Calculated properties

When a Si vacancy (charge +1; spin moment 1 μB; 7.6 Å into the Si from the interface; nearest its centre are Si at 2.0 Å, Si at 2.1 Å and Si at 2.5 Å) in a stack of SiO2 on Si(001) with in-plane εxx = εyy = +1.5% (tensile) is calculated with PBEsol on HSE06 geometries (remark: atoms' shifts narrowly missed their lab check; one small model of the interface), the defect-induced Si 2p core-level binding-energy shift without final-state effects, for an individual atom 2.0 Å from the defect centre is 0.78 eV, the defect-induced Si 2p core-level binding-energy shift without final-state effects, for an individual atom 2.1 Å from the defect centre is 0.84 eV, the defect-induced Si 2p core-level binding-energy shift without final-state effects, for an individual atom 2.5 Å from the defect centre is 0.32 eV, the defect-induced Si 2p core-level binding-energy shift without final-state effects, for an individual atom 2.7 Å from the defect centre is 0.83 eV, the defect-induced Si 2p core-level binding-energy shift without final-state effects, for an individual atom 3.5 Å from the defect centre is 0.53 eV and the defect-induced Si 2p core-level binding-energy shift without final-state effects, for an individual atom 3.6 Å from the defect centre is 0.48 eV.